According to PET-OMat-S (machine-learned potential), monoclinic CoOsSb$_{4}$(110) (P2/m) (8.5 Å film) has a surface energy γ of 0.81 J m⁻².
At the SevenNet-0 (machine-learned potential) level, monoclinic ordered CoGe$_{0.5}$Si$_{0.5}$(100) (P2$_{1}$) (13.5 Å film) shows a surface energy γ of 0.91 J m⁻².
At the PBE level, L12 FeNi$_{3}$(111) (4.1 Å film) shows a spin polarization near the Fermi level of -66.61 % and a largest on-site spin moment of 2.932 μB.
At the PBE level, a film with its surfaces parallel to the (110) planes of Ca (about 10 Å thick, with Sr for the outermost Ca) shows an electronic density of states near the Fermi level (within about 0.2 eV) of 1.433 states/eV per atom.
At the HSE06@PBE level, a freestanding sheet of orthorhombic ordered WS$_{0.5}$Se$_{1.5}$ (Pmc2$_{1}$) (2 layers) shows a theoretical direct gap E$_{g}$,dir of 1.803 eV.
At the PBEsol level, tetragonal Co$_{2}$Fe$_{5}$Pd$_{3}$ (P4/mmm) shows an electronic density of states near the Fermi level (within about 0.4 eV) of 0.878 states/eV per atom, a spin polarization near the Fermi level of -62.49 % and a largest on-site spin moment of 3.001 μB.
According to BLYP, trigonal ClI$_{2}$Na$_{3}$(11-20) (P-3m1) (8.8 Å film) has an ionization potential (IP) of 5.38 eV.
According to PBE, trigonal As$_{5}$In$_{6}$P (P3m1) has a theoretical ε(lowest unoccupied) − ε(highest occupied) of 0.000 eV.
At the PBE level, a neutral N vacancy (V$_{N}$) in tetragonal NNb (I4$_{1}$md) (36-atom cell) (remark: doubtful) shows a net μ$_{spin}$ per cell of 0.113 μB and a largest on-site spin moment of 0.009 μB.
At the PBEsol+D3 level, monoclinic AlGaS$_{3}$(100) (C2/m) (7.6 Å film) shows a CBM depth below vacuum of 5.48 eV.
According to LDA, a neutral Si vacancy (V$_{Si}$) (3-fold site) in hexagonal CGeSi$_{2}$ (P6$_{3}$mc) (32-atom cell) has an electronic density of states near the Fermi level (within about 0.4 eV) of 0.167 states/eV per atom.
At the PBE level, AgFeGa4Se8 (P1) shows a unit-cell edge length a of 5.484 Å, a lattice parameter b of 7.045 Å and a c-axis lattice parameter of 10.47 Å.
According to PBEsol, Mn at the Mo position (Mn$_{Mo}$) in hexagonal MoN$_{2}$Nb (P-6m2) (1 in 9) has an electronic density of states near the Fermi level (within about 0.4 eV) of 0.376 states/eV per atom, a spin polarization near the Fermi level of 2.50 %, a net μ$_{spin}$ per cell of 3.623 μB and a largest on-site spin moment of 3.457 μB.
According to PBE0@PBE, rhombohedral CaPbTe$_{2}$(11-20) (R-3m) (9.0 Å film) has a theoretical direct gap E$_{g}$,dir of 2.902 eV.
According to PBE, rhombohedral ordered In$_{0.8}$Ga$_{0.2}$As$_{0.4}$Sb$_{0.6}$(11-20) (R3m) (8.9 Å film) has an ionization potential (IP) of 4.58 eV.
According to PBEsol, orthorhombic GePdPtSi (Pmc2$_{1}$) has a V/N of 15.4 Å3/atom.
According to PBEsol, a freestanding sheet of ordered HfSTe$_{0.75}$Se$_{0.25}$ has a maximum phonon frequency at Γ (simulation cell) of 299.8 cm⁻¹.
At the PBE level, RuGeS (Pmn21) shows a V/N of 16.2 Å3/atom.
According to PBE, monoclinic HfO$_{2}$(010) (P2$_{1}$/c) (7.8 Å film) has a surface energy γ of 2.44 J m⁻².
According to PBE, cubic ClEu$_{4}$F$_{7}$ (P-43m) has a magnetic moment per atom of 2.33 μB/atom.
At the r2SCAN level, the (010) surface of PtNiGeSi (P21/m) (5.3 Å film) (remark: doubtful: it includes the strain energy of another functional's geometry) shows a surface energy γ of 1.56 J m⁻².
According to PBE, trigonal AlN$_{2}$Y(11-20) (P3m1) (6.9 Å film) has a CBM depth below vacuum of 1.94 eV.
At the PBEsol level, Au at the Co position (Au$_{Co}$) in CaF2-type CoSi$_{2}$ (1 in 8) shows an electronic density of states near the Fermi level (within about 0.4 eV) of 0.277 states/eV per atom.
At the MACE-MPA-0 (machine-learned potential) level, a neutral O interstitial defect (O$_{i}$) in hexagonal NbSeTe (P-6m2) (24-atom cell, from the pure elements) (remark: doubtful: it includes the strain energy of another functional's geometry) shows a defect formation enthalpy ΔH$_{f}$ of -1.92 eV.